When NaLiHgO2 (space group Cccm) is calculated with HSE06, the calculated band gap is 4.00 eV.